DFT results

Within r2SCAN, Na2ScSbSe4 (R-3m) is found to have a high-frequency dielectric constant ε∞ (r2SCAN) of 8.54.
Within r2SCAN, CdZnTe2 (I-42d) is found to have a high-frequency dielectric constant ε∞ (r2SCAN) of 7.74.
Within r2SCAN, N-diniobium pentoxide is found to have a high-frequency dielectric constant ε∞ (r2SCAN) of 4.92.
AcWO4Cl (P21/c) was studied in r2SCAN, where its high-frequency dielectric constant ε∞ (r2SCAN) equals 3.73.
Within r2SCAN, Ca5Cu2Ga2As4S2 (R-3m) is found to have a high-frequency dielectric constant ε∞ (r2SCAN) of 9.65.
Within r2SCAN, Sb3AsS6 (Pmc21) is found to have a high-frequency dielectric constant ε∞ (r2SCAN) of 11.48.
Cs2Cd2O3 (P21/m) was studied in r2SCAN, where its high-frequency dielectric constant ε∞ (r2SCAN) equals 4.00.
spinel Y2MgTe4 was studied in r2SCAN, where its high-frequency dielectric constant ε∞ (r2SCAN) equals 6.83.
Within r2SCAN, Li2ZnGeSe2S2 (Pmn21) is found to have a high-frequency dielectric constant ε∞ (r2SCAN) of 5.02.
Cs2Cd3S4 (Pnma) was studied in r2SCAN, where its high-frequency dielectric constant ε∞ (r2SCAN) equals 4.45.
Within r2SCAN, YBiAlRhO6 (P-1) is found to have a high-frequency dielectric constant ε∞ (r2SCAN) of 5.94.
Within r2SCAN, ZnBe4Se5 (P21) is found to have a high-frequency dielectric constant ε∞ (r2SCAN) of 5.76.